We ran DFT (r2SCAN) on Ca2NiGa3 [P63/mmc] and found that its nearest neighbours (Ni–Ga) is 2.60 Å and its nearest neighbours (Ca–Ga) is 3.06 Å.